DFT-HSE06 run on diamond cubic Si (space group Fd-3m), Si–Sn defect pair (Si(i)–Sn(Si)), charge +1, spin 1/2, about Cs symmetry, nucleus: Si with 4 Si at 2.38 to 2.39 Å, 2.77 Å from the atom with the most spin (remark: this charge is never the stable one; the isotropic part lacks core polarization) finished: isotropic ²⁹Si hyperfine coupling a = -102 MHz, axial ²⁹Si hyperfine coupling b (A∥ = a + 2b) = 0.61 MHz